Simulation summary

Crystal	Space group	Theory	Remark	Top optical phonon [cm⁻¹]
CsBiS2	R3m	PET-OMat-S (machine-learned potential)	without LO-TO splitting	242